Computed values

At the r2SCAN on HSE06 geometries level, Ca on Hf's site next to interstitial Cu in monoclinic HfO2 in P21/c (charge +2, spin 1/2, about C1 symmetry, nucleus: Cu with 4 O at 1.80 to 1.83 Å, 1 Ca at 2.56 Å and 1 Hf at 2.60 Å, part of the defect, 3.86 Å from the atom with the most spin) (remark: transition-metal guests' couplings missed their lab check) shows an isotropic hyperfine coupling constant a_iso for ⁶³Cu of -3.25 MHz and a ⁶³Cu anisotropic hyperfine constant b (A∥ = a + 2b) of -0.51 MHz. According to r2SCAN on HSE06 geometries, a Cu–S defect pair (Cu_i–S_O) in alpha-quartz SiO2 (charge 0, spin 1/2, about C1 symmetry, nucleus: Cu with 2 O at 2.15 to 2.22 Å, 1 S at 2.22 Å and 1 Si at 2.26 Å, part of the defect and with the most spin) (remark: transition-metal guests' couplings missed their lab check; this charge is never the stable one; much of the isotropic part may be the PAW potential's error; the orbital term is left out, and may be large) has an isotropic hyperfine coupling constant a_iso for ⁶³Cu of 1432 MHz. According to HSE06, a Cu substitutional on B in cubic BN (charge -1, spin 1/2, about Cs symmetry, nucleus: Cu with 4 N at 1.81 to 1.82 Å, part of the defect and with the most spin) (remark: transition-metal guests' couplings missed their lab check; much of the isotropic part may be the PAW potential's error; the orbital term is left out, and may be large) has an isotropic hyperfine coupling constant a_iso for ⁶³Cu of -191 MHz. At the PBEsol on HSE06 geometries level, Cu on Zn's site next to S on O's site in wurtzite ZnO in P63mc (charge +2, spin 1/2, about C1 symmetry, nucleus: Cu with 2 O at 1.82 Å, 1 S at 2.18 Å and 2 Zn at 2.59 to 2.72 Å, part of the defect and with the most spin) (remark: transition-metal guests' couplings missed their lab check; much of the isotropic part may be the PAW potential's error; the orbital term is left out, and may be large) shows an isotropic hyperfine coupling constant a_iso for ⁶³Cu of 19.9 MHz.